At the r²SCAN level, Ge (Fd-3m) with In on 1.56% of the Ge sites (6.8×10²⁰ cm⁻³) (periodic array of neutral dopants, at the undoped r2SCAN lattice, site symmetry -43m) (remark: not checked against measurements) shows an average distance from In to its nearest neighbors of 2.558 Å, an In off-center displacement of 0.00 Å and an average distance from the original host atom to its nearest neighbors before substitution of 2.458 Å.